DFT results

Formula  Space group  Case  Theory  Remark  Result
additional gallium atom in the amorphous HfO2 matrix  -  charge +3, mean over cells' lowest sites  r2SCAN meta-GGA  a learned potential made the glass  QTAIM charge of Ga 1.96 e; total magnetisation 0.0 μB
zinc-blende GaAs  F-43m  B on Ga's site next to a vacancy of As, charge +3, atom: Ga with 3 As at 2.39 Å, 3.0 Å from the defect  r2SCAN meta-GGA  -  QTAIM atomic charge of Ga in the ground state 0.62 e; change in Ga Bader charge relative to the perfect crystal -0.05 e
bare (010)-oriented β-Ga2O3 surface  -  surface Ga atom (bonded to H and 3 O; 0.1 Å above the adsorbate-free surface's top heavy atom) beside reacted GeH4 (split into GeH3 (on O) and H (on Ga)), coverage 0.73 per nm²  r2SCAN on r2SCAN+rVV10 geometries  the surface is metastable, as it has a lower form; other products may be lower  atoms-in-molecules (AIM) charge on Ga in the ground state 1.63 e; Bader charge on Ga in the core-hole state, including the charge of the hole 2.02 e
alpha-GaN  -  pair made of a F-on-N substitution and a Sc-on-Ga substitution (FN–ScGa), charge 0  r2SCAN meta-GGA  -  Bader partial charge q on one gallium atom lying 2.3 Å from the defect center 1.45 e; Bader partial charge q on one gallium atom lying 2.4 Å from the defect center 0.77 e; Bader partial charge q on one gallium atom lying 2.5 Å from the defect center 1.66 e; Bader partial charge q on one nitrogen atom lying 2.5 Å from the defect center -1.64 e; Bader partial charge q on one nitrogen atom lying 2.8 Å from the defect center -1.66 e; average net Bader charge of 2 nitrogen atoms at a distance of 2.9 Å from the defect centre -1.65 e
Mo3Si  Pm-3n, No. 223  Ga-on-Si substitution (GaSi)  r2SCAN meta-GGA  -  q_Bader(Ga) -0.31 e; Ga magnetic moment 0 μB; trace of the relaxation volume tensor 1.9 Å³; shortest gallium-molybdenum distance 2.75 angstrom
zincblende GaP  -  pair made of a Mg-on-Ga substitution and a H interstitial (Mg_Ga–H_i), charge 0  r2SCAN meta-GGA  -  average net Bader charge of 3 gallium atoms at a distance of 4.1 Å from the defect centre 0.80 e; average net Bader charge of 2 phosphorus atoms at a distance of 4.2 Å from the defect centre -0.80 e; average net Bader charge of 2 gallium atoms at a distance of 4.3 Å from the defect centre 0.79 e; Bader partial charge q on one phosphorus atom lying 5.7 Å from the defect center -0.80 e